Compound, Symmetry, Case, Functional, Remark, Result, measured
tetragonal CrMn2Ga, "P4/mmm, No. 123", -, SevenNet-0 (machine-learned potential), doubtful: it relaxed to a cell whose proportions differ from the given one's by over 8%, mean atomic volume 12.3 Å^3/atom, -
triclinic ordered MgPbTe0.5S0.5Se, "P-1, No. 2", -, SevenNet-l3i5 (machine-learned potential), -, mean atomic volume 26.2 Å^3/atom, -
tetragonal Mg3PtAu2, "P4/mmm, No. 123", -, r2SCAN, -, mean atomic volume 16.8 Å^3/atom, -
monoclinic ordered ZnP0.5Sb0.25As1.25, "Cm, No. 8", -, PBEsol, -, computed band gap 0.00 eV, -
Ba2SrRuSb2O6, P-3m1, -, OFR2, -, mean density of states in a window of roughly ±0.4 eV centred on E_F 0.332 states/eV per atom, -
triclinic La6CN2, "P-1, No. 2", "(110) face, 12.4 Å thick film", LDA, doubtful: it includes the strain energy of another functional's geometry, surface formation energy 0.94 J/m2, -
HgO, P3221, "Co substituting for Hg, 1 in 12", PBE0, doubtful, computed maximum bandgap in the neighbourhood of the Fermi energy 2.208 eV, undoped HgO (Pnma): band gap 2.2 eV
V6Ga2C, -, "(101) film, about 9 Å thick (on the ordered crystal's own axes)", HSE06, doubtful: this k-mesh is coarse for a metal, electron work function 4.26 eV, -
monoclinic AuAg6In2, "C2/m, No. 12", -, PBEsol, -, elastic Debye temperature θ_D 201.1 K, -
orthorhombic MgSiN2, Pna21, "Y substituting for Mg, 1 in 8", LDA, "doubtful: the moment doesn't fit the electron count, so bands are partly filled on this k-mesh", computed maximum bandgap in the neighbourhood of the Fermi energy 3.753 eV; computed energy of the lowest unoccupied state relative to the highest occupied state 0.000 eV, undoped MgSiN2 (Pna21): band gap 5.6 eV (X-ray emission and absorption)
monoclinic Cd3Hg3S2Te4, "Pm, No. 6", "Se on the Te site (site 2 of 4), substituted fraction x = 1/8", PBEsol+D3(BJ), doubtful: it includes the strain energy of another functional's geometry, substitution energy E_sub -0.29 eV, -
tetragonal LaAl2Si2, "I4/mmm, No. 139", "neutral antisite Si on the Al sublattice, 45-site supercell", r²SCAN+SOC, -, mean density of states in a window of roughly ±0.4 eV centred on E_F 0.490 states/eV per atom, -
SnP2O6F2, P-3, "sheet, 1 layer", HSE06+D3, -, electron affinity (EA) 3.11 eV, -
tetragonal ZrIrPtZn, "I-4m2, No. 119", -, LDA, -, mean density of states in a window of roughly ±0.4 eV centred on E_F 0.317 states/eV per atom, -
hexagonal CsLaTe2, "P63/mmc, No. 194", "neutral Te self-interstitial, 32-site supercell", r²SCAN+D4, -, computed maximum bandgap in the neighbourhood of the Fermi energy 1.600 eV; computed energy of the lowest unoccupied state relative to the highest occupied state 1.600 eV, -
orthorhombic ordered SnHf0.5Zr0.5S3, "Pmc21, No. 26", -, CAM-B3LYP, -, computed band gap 4.57 eV, -